Formula, System, Method, Result
zinc-blende carborundum, "B replacing Si next to Al replacing Si (B_Si–Al_Si), 3C polytype, charge -1, spin 1/2, about Cs symmetry, nucleus: C with 3 Si at 1.85 to 1.87 Å and 1 Al at 1.98 Å, 3.39 Å from the atom with the most spin", HSE06, ¹³C Fermi contact term a 4.61 MHz; anisotropic ¹³C HFC A_aniso (A∥ = A_iso + 2A_aniso) 3.53 MHz; Voronoi atomic spin population ρ 0.031 electrons; integrated s spin density inside the atomic PAW sphere 0.001 electrons; N_p↑ − N_p↓ in the atom's PAW sphere 0.018 electrons
diamond (carbon), "Au substitutional (Au_C), charge 0, spin 3/2, about Td symmetry, nucleus: C with 4 C at 1.54 to 1.56 Å, 2.96 Å from the atom with the most spin, mean of 12 alike", DD-PBE0 on HSE06 geometries, ¹³C Fermi contact term a 4.01 MHz; anisotropic ¹³C HFC A_aniso (A∥ = A_iso + 2A_aniso) -0.40 MHz; Voronoi atomic spin population ρ 0.017 electrons